Crystal; Space group; Functional; Bulk modulus [GPa]
platinum nickel silicide Pt₂Ni₁₂Si₇; P6̄; DFT-PBEsol; 221
Mg2Al2Se3Te2; P-3m1; PBEsol+D3(BJ); 43